At the PET-OMat-S (machine-learned potential) level, orthorhombic PbSnTe2 in Pmma (+1% biaxial strain in the (001) plane) shows a volume of 35.0 Å³ per atom. According to PBEsol, rhombohedral Cl3Cs2I3Pt in R3m has a formation energy of -1.17 eV per atom. At the GW (G₀W₀@PBE) level, rhombohedral AlO3Y in R32 (+2% biaxial strain in the (0001) plane) shows a calculated band gap of 5.60 eV. At the r²SCAN level, hexagonal Fe3Te3Tl in P63/m (+2% uniaxial strain along [0001]) shows a net magnetic moment of 0.96 μB per atom.